Calculated properties

formula; symmetry; case; method; remark; formation energy [eV]
La8Ge5Sb; #82; neutral Ge monovacancy (V_Ge) (site 2 of 2), 28-atom supercell, referenced to the pure elements; DFT-PBEsol; -; 2.64
CdHgZn2S4; #82; neutral Hg-on-Cd antisite defect (Hg_Cd), 32-atom supercell, referenced to the pure elements; DFT (LDA); doubtful: it includes the strain energy of another functional's geometry; 0.75
Pb4CdSTe4; P-1; neutral Cd interstitial, 30-atom cell, from the pure elements; DFT-r2SCAN; -; 1.88
Hf4CuS8; #119; neutral Hf monovacancy (V_Hf), 26-atom supercell, referenced to the pure elements; DFT-PBEsol; -; 6.23
CaScSb; #129; neutral Xe interstitial defect (Xe_i), 24-atom supercell, referenced to the pure elements; DFT-PBEsol; -; 4.85
CsCdZn3As3; #25; neutral As monovacancy (V_As) (next to 2 Cd and 6 Zn), 32-atom supercell, referenced to the pure elements; PET-MAD-S 1.6 (machine-learned potential); -; 1.47
Mo8P5; Pm; neutral Mo vacancy (site 5 of 8), 26-atom cell, Mo-rich; PET-MAD-S 1.6 (machine-learned potential); -; 1.20
YNi4Al; #65; neutral Y monovacancy (V_Y), 36-atom supercell, referenced to the pure elements; DFT-PBEsol; -; 4.75
Ti4Co3Pd; #166; neutral Co monovacancy (V_Co) (14-fold site), 32-atom supercell, referenced to the pure elements; r2SCAN+rVV10; doubtful; 1.68
Ba2MgZn3Al4; #115; neutral Zn-on-Al antisite defect (Zn_Al) (site 1 of 3), 30-atom supercell, referenced to the pure elements; DFT-PBEsol; -; 0.29
Rb2AsP2; Fmmm; neutral As vacancy, 30-atom cell, from the pure elements; DFT (LDA); doubtful: it includes the strain energy of another functional's geometry; 1.70
Ba3Au2Zn2P4; #164; neutral Ba monovacancy (V_Ba) (next to 6 Au and 6 P), 33-atom supercell, referenced to the pure elements; DFT-r2SCAN; -; 3.50
In8Te4Se3S; #156; neutral Se-on-Te antisite defect (Se_Te) (site 4 of 4), 48-atom supercell, referenced to the pure elements; PET-OMAD-S+D3(BJ) (machine-learned potential); -; -0.51
Ta4Cr3; #191; neutral Ta monovacancy (V_Ta) (15-fold site), 28-site supercell, μ_Cr at the Cr-rich limit; SevenNet-l3i5 (machine-learned potential); -; 3.23
RuAgF6; #148; neutral Ag interstitial (Ag_i), 32-atom supercell, referenced to the pure elements; SCAN; doubtful: it includes the strain energy of another functional's geometry; 0.36
Fe3Co2Ga3; #160; neutral Co-on-Ga antisite defect (Co_Ga) (site 3 of 3), 48-atom supercell, referenced to the pure elements; DFT-PBEsol; doubtful; 0.89
Sr2PtNiO6; #148; neutral O monovacancy (V_O), 40-atom supercell, referenced to the pure elements; DFT-PBEsol; -; 1.31
Sc4O5; #87; neutral O monovacancy (V_O) (5-fold site), 36-site supercell, μ_Sc at the Sc-rich limit; DFT-PBEsol; -; 0.64
Nb2CN; P3m1; neutral C vacancy (site 2 of 2), 32-atom cell, from the pure elements; DFT-r2SCAN; -; 1.30
Pb2CdS3; #71; neutral Pb monovacancy (V_Pb), 30-atom supercell, referenced to the pure elements; DFT-PBEsol; -; 1.98
AgGa2Al5; #12; neutral Ag-on-Al antisite defect (Ag_Al) (site 4 of 4), 32-atom supercell, referenced to the pure elements; MS0; doubtful: it includes the strain energy of another functional's geometry; -0.16
YAlCO; P63mc; neutral O vacancy, 32-atom cell, from the pure elements; DFT-HSE06; doubtful: it includes the strain energy of another functional's geometry; 6.26
MgFe2; #227; neutral Mg monovacancy (V_Mg), 24-site supercell, μ_Mg at the Mg-rich limit; DFT-PBEsol; -; 2.71
ScGa3Al2N6; #115; neutral Ga monovacancy (V_Ga) (site 1 of 2), 48-atom supercell, referenced to the pure elements; DFT-HSE06; doubtful: the cell, or its vacuum, may be too small for this result; 6.83
BaTiV2O8; #12; neutral vanadium-on-Ti antisite defect, 48-atom supercell, referenced to the pure elements; DFT-r2SCAN; -; 2.36
Pd6SnSb2; #189; neutral Pd monovacancy (V_Pd) (12-fold site), 27-atom supercell, referenced to the pure elements; r2SCAN+SOC; doubtful: it includes the strain energy of another functional's geometry; 0.88
Zr3CoSi3; C2/m; neutral Zr vacancy (8-fold site), 42-atom cell, from the pure elements; BEEF-vdW; doubtful: it includes the strain energy of another functional's geometry; 3.99
GaAl6As7; #119; neutral As monovacancy (V_As) (site 2 of 4), 28-atom supercell, referenced to the pure elements; DFT-HSE06; doubtful: it includes the strain energy of another functional's geometry; 4.23
Au2In2SnBi; R3m; neutral Sn-on-Bi antisite, 24-atom cell, from the pure elements; DFT-HSE06; doubtful: it includes the strain energy of another functional's geometry; -0.16
CaInAlF6; #149; neutral H interstitial defect (H_i), 27-atom supercell, referenced to the pure elements; DFT-PBEsol; -; 1.71
Ag7In3; #2; neutral Ag monovacancy (V_Ag) (site 4 of 4), 30-site supercell, μ_In at the In-rich limit; DFT-r2SCAN; -; 0.42
ordered PbS0.75Te0.25; #6; neutral Pb monovacancy (V_Pb) (site 1 of 4), 32-atom supercell, referenced to the pure elements; SCAN; doubtful: it includes the strain energy of another functional's geometry; 2.27